Simulation summary

Formula & System & Theory & eΦ at an adsorbate coverage of 0.9 per nm² [eV] & Mean Bader charge per adsorbate at 0.9 per nm² [e] & eΦ at an adsorbate coverage of 1.7 per nm² [eV] & Mean Bader charge per adsorbate at 1.7 per nm² [e] & eΦ at an adsorbate coverage of 2.6 per nm² [eV] & Mean Bader charge per adsorbate at 2.6 per nm² [e] \\
\hline
cyclopentadienylrhodium (RhCp) adlayer on Rh(100) & 1.16 nm² cell & rev-vdW-DF2 & 4.57 & -0.19 & 4.21 & 0.14 & 3.78 & 0.00 \\